Computed values

We ran DFT-r2SCAN on Y$_2$InN (yttrium indium nitride) (#194) and found that its bulk resistivity at room temperature is 50.8 μΩ cm.
We ran DFT-PBEsol on RhNiP (rhodium nickel phosphide) (#129) and found that its bulk resistivity at room temperature is 16.2 μΩ cm.
We ran DFT-PBEsol on the Cu-Ir compound CuIr$_3$ (#65) and found that its bulk resistivity at room temperature is 21.0 μΩ cm.
We ran DFT-PBEsol on the Hf-Cu-Ni-Al compound HfCuNiAl (#216) and found that its bulk resistivity at room temperature is 28.9 μΩ cm.
When the Ta-Hf-Mo-Rh compound TaHfMoRh (#99) is calculated with DFT-r2SCAN, the bulk resistivity at room temperature is 18.2 μΩ cm.
When the Ba-Y compound BaY (#194) is calculated with DFT-r2SCAN (remark: doubtful: two programs disagree under PBEsol), the bulk resistivity at room temperature is 148.0 μΩ cm.
We ran DFT-r2SCAN on Ta$_2$V$_4$C$_3$N$_3$ (#156) and found that its bulk resistivity at room temperature is 66.9 μΩ cm.
When Ti4InSiN2 (P-6m2) is calculated with DFT-PBEsol, the bulk resistivity at room temperature is 31.8 μΩ cm.